Calculated properties

According to r2SCAN, LaPdAl2Ge (space group I4mm) has an average QTAIM atomic volume of La of 22.2 Å³, an average QTAIM atomic volume of Pd of 30.8 Å³, an average QTAIM atomic volume of Al of 10.2 Å³ and an average QTAIM atomic volume of Ge of 26.7 Å³.
At the r2SCAN level, rhombohedral Mg$_{4}$IrCu$_{2}$ (space group R-3m, no. 166) shows an average QTAIM atomic volume of Mg of 6.7 Å³, an average QTAIM atomic volume of Ir of 31.9 Å³ and an average QTAIM atomic volume of Cu of 29.5 Å³.
According to r2SCAN, tetragonal LaPdPtIn$_{2}$ (space group P4/nmm, no. 129) has an average QTAIM atomic volume of La of 23.6 Å³, an average QTAIM atomic volume of Pd of 22.8 Å³, an average QTAIM atomic volume of Pt of 28.2 Å³ and an average QTAIM atomic volume of In of 19.8 Å³.
According to r2SCAN, tetragonal V$_{8}$Mn (space group I4/mmm, no. 139) has an average QTAIM atomic volume of V of 12.7 Å³ and an average QTAIM atomic volume of Mn of 15.0 Å³.
According to r²SCAN+rVV10, orthorhombic palladium ditelluride (PdTe$_{2}$) (space group Cmce, no. 64) has an average QTAIM atomic volume of Pd of 18.0 Å³ and an average QTAIM atomic volume of Te of 29.6 Å³.
According to r2SCAN, orthorhombic Ca$_{6}$Pd$_{5}$Ag (space group Cmmm, no. 65) has an average QTAIM atomic volume of Ca of 13.7 Å³, an average QTAIM atomic volume of Pd of 30.5 Å³ and an average QTAIM atomic volume of Ag of 29.5 Å³.
At the r²SCAN+rVV10 level, Sr3GeS4 (space group Pmm2) shows an average QTAIM atomic volume of Sr of 18.6 Å³, an average QTAIM atomic volume of Ge of 20.9 Å³ and an average QTAIM atomic volume of S of 32.7 Å³.
According to r2SCAN, tetragonal ordered Hg$_{0.8}$Cd$_{0.2}$F$_{2}$ (space group I4/m, no. 87) has an average QTAIM atomic volume of Hg of 17.2 Å³, an average QTAIM atomic volume of Cd of 13.9 Å³ and an average QTAIM atomic volume of F of 12.7 Å³.
At the r2SCAN level, tetragonal CaLa$_{14}$Sc (space group P4/mmm, no. 123) shows an average QTAIM atomic volume of Ca of 19.9 Å³, an average QTAIM atomic volume of La of 39.0 Å³ and an average QTAIM atomic volume of Sc of 34.7 Å³.
According to r2SCAN, monoclinic Y$_{3}$Pt$_{4}$Al$_{2}$ (space group C2/m, no. 12) has an average QTAIM atomic volume of Y of 15.5 Å³, an average QTAIM atomic volume of Pt of 29.7 Å³ and an average QTAIM atomic volume of Al of 8.9 Å³.
According to r2SCAN, tetragonal MgPtAuZn (space group I-4m2, no. 119) has an average QTAIM atomic volume of Mg of 5.2 Å³, an average QTAIM atomic volume of Pt of 22.8 Å³, an average QTAIM atomic volume of Au of 21.7 Å³ and an average QTAIM atomic volume of Zn of 12.3 Å³.
According to r2SCAN, tetragonal Pd$_{12}$AgSn$_{3}$ (space group P4/mmm, no. 123) has an average QTAIM atomic volume of Pd of 16.1 Å³, an average QTAIM atomic volume of Ag of 15.3 Å³ and an average QTAIM atomic volume of Sn of 15.4 Å³.